Simulation summary

compound & symmetry & case & theory & remark & result \\
\hline
Ra2AsI (11-20) surface & #166 & film thickness 4.9 Å & HSE06 & - & computed VBM–CBM gap 1.53 eV \\
Na3SbCo2O6 (010) surface & #12 & film thickness 9.1 Å & HSE06 & - & conduction band minimum below the vacuum level 1.90 eV \\
HfTi7C2N2 & Pmm2 & P substituting for C (site 2 of 2), 1 in 8 & HSE06 & - & energy of substitution 0.54 eV \\
Ca5MnSe6 & #12 & neutral missing calcium atom (v_Ca) (site 1 of 3), 36-atom supercell & r2SCAN & - & average nearest-neighbor outward relaxation at the defect site 0.118 Å; maximum atomic displacement in the host lattice 0.309 Å \\
VSiO3 & #15 & - & r2SCAN & not the ground state & cell volume per atom 10.6 A^3/atom \\
AlNi6Cu & #123 & - & r2SCAN & - & cell volume per atom 10.8 A^3/atom \\
Mg3RuPd2Sn3 & P-62m & - & HSE06 & - & DOS within ~0.4 eV of EF 0.334 states/eV per atom \\
RhBiSe & #198 & - & HSE06 & - & computed maximum bandgap in the neighbourhood of the Fermi energy 0.720 eV; computed E_LUMO − E_HOMO 0.720 eV \\
Cu2ZnGeTe4 & I-42m & - & BEEF-vdW & - & computed maximum bandgap in the neighbourhood of the Fermi energy 0.259 eV; computed E_LUMO − E_HOMO 0.000 eV \\
Ni2Co3Cu3Al8 & Amm2 & - & r2SCAN & - & DOS within ~0.4 eV of EF 0.430 states/eV per atom; mixing energy relative to NiCu3Al4 and NiCo3Al4 in the Cmmm structure 7.466 meV atom⁻¹ \\
GeAs2Te4 & #166 & 2D sheet, 2 ML & r2SCAN+rVV10 & - & energy of cleavage 0.34 J/m^2 \\
Sn4GeTe5 (11-20) surface & #166 & film thickness 4.4 Å & HISS & - & IP 4.79 eV \\
MgNi4As2 & P42/mnm & - & SevenNet-l3i5 (machine-learned potential) & - & C44 40.62 GPa; isotropic Poisson ratio (VRH) 0.397; longitudinal sound velocity vl (polycrystalline) 4.854 km/s; polycrystalline transverse sound velocity 2.006 km/s; elastic-constant Debye temperature TD 283.4 K \\
TaCrAlC & #187 & - & PBEsol & - & C13 123.8 GPa; C33 315.4 GPa; C44 137.1 GPa; largest local spin magnetic moment μ_spin 0.219 Bohr magnetons; isotropic Poisson ratio (VRH) 0.224; longitudinal sound velocity vl (polycrystalline) 6.304 km/s \\
LaAg9Zn3 & #2 & lead replacing silver (Pb_Ag) (10-fold site), substitution level 1/18 & N12 & doubtful: it includes the strain energy of another functional's geometry & energy of substitution 0.49 eV \\
CaSn2Te3 (10-10) surface & #164 & film thickness 7.7 Å & HSE06 & - & conduction band minimum below the vacuum level 4.12 eV \\
NaErCl4 (001) surface & #13 & film thickness 6.8 Å & HSE06 & - & conduction band minimum below the vacuum level 3.78 eV \\
Ag5Al & #189 & - & r2SCAN & - & cell length a 4.984 Å; cell parameter along the c axis 4.701 Å; volumetric mass density 9.297 g/cm^3; mean nearest-neighbour distance 2.841 Å; smallest interatomic separation 2.810 Å \\
K3HWOS4 & #31 & phosphorus replacing sulfur (P_S) (site 2 of 3), substitution level 1/16 & PBEsol & - & net magnetic moment of the simulation cell (spin only) 1 Bohr magnetons \\
InSnBi (110) surface & #216 & film thickness 10.3 Å & LDA & doubtful: it includes the strain energy of another functional's geometry & surface energy per unit area 0.40 J/m^2 \\
RuCo3 & P-3m1 & - & r2SCAN & - & cell length a 2.575 Å; cell parameter along the c axis 16.15 Å; volumetric mass density 9.947 g/cm^3; mean nearest-neighbour distance 2.473 Å; smallest interatomic separation 2.438 Å \\
Ag3GeS4 & I-42m & neutral Ge vacancy, 32-atom cell, from the pure elements & PBEsol & - & E_form 4.04 eV \\
Mo4AsP7 & #1 & - & LDA & doubtful: it includes the strain energy of another functional's geometry & E_form -0.59 eV atom⁻¹ \\
MnCoPt2Ni2 & P2/m & (110) surface, 13.7 Å film & LDA & doubtful: it includes the strain energy of another functional's geometry & surface energy per unit area 2.84 J/m^2 \\